First-principles data

When CH₃CH₂CH₂CH on the (101̄1) surface of ruthenium is calculated with RPBE//rev-vdW-DF2 (remark: the same calculation in rev-vdW-DF2 missed its lab check; some starts fell apart, so it may be short-lived), the formation energy relative to CH₄(g) and H₂(g) is 3.12 eV.